First-principles data

| Formula | Case | Method | Remark | min(a_pc, b_pc, c_pc) [angstrom] | Second-longest pseudocubic lattice parameter [angstrom] | Longest pseudocubic lattice constant [angstrom] |
|---|---|---|---|---|---|---|
| antipolar orthorhombic (Pbca) ZrO2 with La on 12.5% of the cation sites and compensating vacancies on 3.12% of the O sites, with the dopants clustered on neighbouring sites | relaxed lattice, Zr28La4O62 simulation cell | DFT (PBEsol) | not checked against measurements | 5.095 | 5.174 | 5.284 |
| antipolar orthorhombic (Pbca) HfO2 with Ce on 6.25% of the cation sites | clamped to the polar phase's (001) plane at -3% biaxial strain, in its own lowest orientation, one quasi-random Hf30Ce2O64 cell | r²SCAN+rVV10 | not checked against measurements | 4.895 | 5.094 | 5.286 |
| tetragonal (P42/nmc) Hf0.5Zr0.5O2 with Ti on 6.25% of the cation sites | stress-free, one quasi-random Hf15Zr15Ti2O64 cell | DFT (r2SCAN) | not checked against measurements; the tetragonal cell has distorted in this method | 5.074 | 5.084 | 5.248 |
| monoclinic P21/c Hf0.5Zr0.5O2 with 3.12% cation-site Mg doping and 1.56% of O sites vacant for charge compensation | in-plane lattice fixed to the polar phase's (001) plane at +2% biaxial strain, most stable orientation of this phase, one Zr16Hf15MgO63 special quasirandom structure | DFT (LDA) | not checked against measurements | 5.092 | 5.096 | 5.292 |
| silicon-doped tetragonal-phase HfO2 (P42/nmc), doping level 6.25% of cation sites | in-plane lattice fixed to the polar phase's (111) plane at +1% biaxial strain, most stable orientation of this phase, one Hf30Si2O64 special quasirandom structure | DFT (r2SCAN) | not checked against measurements; the tetragonal cell is distorted, and is tetragonal only on average | 5.015 | 5.109 | 5.207 |
| beryllium-doped HfO2, antipolar orthorhombic phase (Pbca), 9.38% of cation sites doped, 4.69% of oxygen sites vacant as compensation | 0 GPa, Hf29Be3O61 quasirandom supercell, single configuration | DFT (PBEsol) | not checked against measurements | 4.997 | 5.060 | 5.191 |
| magnesium-doped HfO2, antipolar orthorhombic phase (Pbca), 3.12% of cation sites doped, 1.56% of oxygen sites vacant as compensation | in-plane lattice fixed to the polar phase's (111) plane at -1% biaxial strain, most stable orientation of this phase, one Hf31MgO63 special quasirandom structure | DFT (PBEsol) | not checked against measurements | 4.981 | 5.038 | 5.201 |
| Si-doped m-HfO2 (space group P21/c), 6.25 cat.% Si, with uncompensated O vacancies at 3.12% of O sites | 0 GPa, Hf30Si2O62 quasirandom supercell, single configuration | DFT (LDA) | not checked against measurements | 5.048 | 5.081 | 5.246 |
| Lu/Ta co-substituted ZrO2 (monoclinic, P21/c) with cation fractions of 3.12% and 3.12%, respectively | 0 GPa, Zr30LuTaO64 quasirandom supercell, single configuration | DFT (r2SCAN) | not checked against measurements | 5.153 | 5.224 | 5.329 |
| monoclinic (P21/c) Hf0.5Zr0.5O2 with Ti on 9.38% of the cation sites | stress-free, one quasi-random Zr15Hf14Ti3O64 cell | DFT (r2SCAN) | not checked against measurements | 5.106 | 5.174 | 5.303 |
| Ge-substituted HfO2 (monoclinic, P21/c) with a Ge cation fraction of 25% | 0 GPa, Hf24Ge8O64 quasirandom supercell, single configuration | DFT (PBEsol) | not checked against measurements; the monoclinic phase is strongly distorted | 4.998 | 5.017 | 5.335 |
| cation-anion co-doped m-Hf0.5Zr0.5O2 (P21/c), Al on 3.12% of cation sites, F on 1.56% of anion sites | 0 GPa, Zr16Hf15AlO63F quasirandom supercell, single configuration | DFT (PBEsol) | not checked against measurements | 5.109 | 5.173 | 5.296 |
| polar orthorhombic (Pca21) HfO2 | +2% biaxial strain relative to the polar phase's (011) plane, lowest-energy orientation for this phase | DFT (LDA) | not checked against measurements | 4.981 | 5.013 | 5.286 |
| tetragonal P42/nmc phase of Hf0.75Zr0.25O2 with 1.56% of the O sublattice left vacant without charge compensation | 0 GPa, Hf24Zr8O63 quasirandom supercell, single configuration | DFT (r2SCAN) | not checked against measurements | 5.064 | 5.064 | 5.203 |
| monoclinic P21/c phase of ZrO2 with 3.12% of the O atoms removed for charge compensation and 12.5% of the cations replaced by Y, layer by layer, in adjacent cation planes normal to the b axis of the ferroelectric phase | relaxed lattice, Zr28Y4O62 simulation cell | DFT (PBEsol) | - | 5.177 | 5.230 | 5.307 |
| Sn-substituted HfO2 (monoclinic, P21/c) with a Sn cation fraction of 6.25% | in-plane lattice fixed to the polar phase's (001) plane at -2% biaxial strain, most stable orientation of this phase, one Hf30Sn2O64 special quasirandom structure | DFT (LDA) | not checked against measurements | 4.878 | 5.082 | 5.296 |
| antipolar orthorhombic (Pbca) HfO2 with Ba on 3.12% of the cation sites and compensating vacancies on 1.56% of the O sites | clamped to the polar phase's (001) plane at +3% biaxial strain, in its own lowest orientation, one quasi-random Hf31BaO63 cell | DFT (r2SCAN) | not checked against measurements | 4.908 | 5.184 | 5.427 |
| Sn-substituted HfO2 (monoclinic, P21/c) with a Sn cation fraction of 37.5% | 0 GPa, Hf20Sn12O64 quasirandom supercell, single configuration | r²SCAN+rVV10 | not checked against measurements; the monoclinic phase is strongly distorted | 5.001 | 5.132 | 5.479 |
| Sc-doped tetragonal (P42/nmc) Hf0.5Zr0.5O2 with Sc on 6.25% of cation sites and compensating vacancies on 1.56% of O sites | in-plane lattice fixed to the polar phase's (111) plane at +2% biaxial strain, most stable orientation of this phase, one Hf15Zr15Sc2O63 special quasirandom structure | r²SCAN+rVV10 | not checked against measurements; the tetragonal cell is distorted, and is tetragonal only on average | 5.087 | 5.104 | 5.205 |
| monoclinic P21/c phase of HfO2 with 3.12% uncompensated vacancies on the O sublattice | in-plane lattice fixed to that of the (001)-oriented polar phase under +2% biaxial strain, own lowest-energy orientation, Hf32O62 supercell | DFT (PBEsol) | not checked against measurements | 5.108 | 5.115 | 5.332 |
| non-polar orthorhombic (Pbcn) HfO2 with Al on 12.5% of the cation sites and compensating vacancies on 3.12% of the O sites, with the dopants filling adjacent cation planes in turn, normal to the polar phase's b axis | relaxed lattice, Hf28Al4O62 simulation cell | DFT (PBEsol) | not checked against measurements | 4.853 | 5.184 | 5.615 |
| Al:Hf0.5Zr0.5O2, tetragonal P42/nmc, 6.25% cation-site substitution with 1.56% compensating and 3.12% additional uncompensated O-site vacancies | 0 GPa, Hf15Zr15Al2O61 quasirandom supercell, single configuration | r²SCAN+rVV10 | not checked against measurements | 5.038 | 5.043 | 5.165 |
| ZrO2:La,Ga (antipolar Pbca, La = 3.12% of cations, Ga = 3.12% of cations, compensating V_O = 1.56% of O sites) | 0 GPa, Zr30LaGaO63 quasirandom supercell, single configuration | DFT (LDA) | not checked against measurements | 4.990 | 5.043 | 5.207 |
| Al-doped tetragonal (P42/nmc) ZrO2 with Al on 6.25% of cation sites and compensating vacancies on 1.56% of O sites | in-plane lattice fixed to the polar phase's (001) plane at -1% biaxial strain, most stable orientation of this phase, one Zr30Al2O63 special quasirandom structure | DFT (PBEsol) | not checked against measurements | 4.983 | 5.075 | 5.188 |
| tetragonal (P42/nmc) ZrO2 with Al on 6.25% of the cation sites and Ta on 6.25% of the cation sites | stress-free, one quasi-random Zr28Al2Ta2O64 cell | hybrid DFT (HSE06) | not checked against measurements; the tetragonal cell is distorted, and is tetragonal only on average | 5.062 | 5.079 | 5.260 |
| Si/Sn co-substituted HfO2 (monoclinic, P21/c) with cation fractions of 3.12% and 3.12%, respectively | 0 GPa, Hf30SiSnO64 quasirandom supercell, single configuration | r²SCAN+rVV10 | not checked against measurements | 5.087 | 5.136 | 5.304 |
| polar orthorhombic HfO2 (space group 29) with cation-site Ca at 3.12% and compensating O vacancies on 1.56% of the O sublattice | in-plane lattice fixed to the polar phase's (111) plane at 0% biaxial strain, most stable orientation of this phase, one Hf31CaO63 special quasirandom structure | DFT (LDA) | not checked against measurements | 4.984 | 5.016 | 5.185 |
| P21/c Hf0.5Zr0.5O2 | in-plane lattice fixed to the polar phase's (001) plane at +3% biaxial strain, most stable orientation of this phase, one Hf16Zr16O64 special quasirandom structure | DFT (LDA) | not checked against measurements | 5.049 | 5.147 | 5.354 |
| molybdenum-doped monoclinic Hf0.5Zr0.5O2, S.G. P21/c, cation-site fractions 12.5% Mo and 6.25% compensating vacancies | 0 GPa, Zr14Hf12Mo4O64 quasirandom supercell, single configuration | DFT (LDA) | not checked against measurements | 5.027 | 5.134 | 5.234 |
| monoclinic P21/c Hf0.5Zr0.5O2 with 6.25% cation-site Mn doping and 3.12% of O sites vacant for charge compensation | 0 GPa, Hf15Zr15Mn2O62 quasirandom supercell, single configuration | hybrid DFT (HSE06) | not checked against measurements | 5.146 | 5.185 | 5.310 |
| monoclinic P21/c HfO2 with 6.25% cation-site Sc doping and 1.56% of O sites vacant for charge compensation | in-plane lattice fixed to the polar phase's (111) plane at +3% biaxial strain, most stable orientation of this phase, one Hf30Sc2O63 special quasirandom structure | DFT (r2SCAN) | not checked against measurements | 4.977 | 5.149 | 5.320 |
| monoclinic (P21/c) HfO2 with Sc on 6.25% of the cation sites and Nb on 6.25% of the cation sites | stress-free, one quasi-random Hf28Sc2Nb2O64 cell | hybrid DFT (HSE06) | not checked against measurements | 5.113 | 5.162 | 5.292 |